Computed values

CoWO4(CO2) (space group Pc) / r2SCAN+U+rVV10 / D_calc 5.47 g/cm³
allabogdanite (Fe2P) (space group Pnma) / r²SCAN / formation energy per atom -0.32 eV atom⁻¹ [expt.: Fe2P (P-62m): formation enthalpy -160.2 kJ/mol (298 K)]
Sr₂LaO₃ (space group No. 139) / r²SCAN / D_calc 5.87 g/cm³ / decomposition energy ΔE_d (compound minus competing phases) 62 meV/atom / cohesive energy 5.63 eV atom⁻¹ / total density of states (TDOS) at E_F 0.22 per eV per atom
PaRu₃B (space group No. 221), (100) surface / r²SCAN / specific surface energy 2.36 J/m²
VCoB4 (space group P2/m) / r²SCAN / bulk modulus B_0 291 GPa
NaAlGe₃O₈ (space group No. 166) / HSE / formation energy per atom -1.86 eV atom⁻¹
Y₂TiVO₆ (space group No. 14) / r2SCAN+U / largest local moment 2.09 μ_B / magnetisation μ_0M 0.00 T / energy gain of the FM state over the most stable alternative spin configuration -2 meV per magnetic atom
GdIrO₃ (space group No. 74) / r²SCAN (remark: the magnetic order is undecided) / largest local moment 6.83 μ_B / magnetisation μ_0M 0.18 T / absolute value of the spin polarization at E_F 94 % / energy gain of the FM state over the most stable alternative spin configuration -9 meV per magnetic atom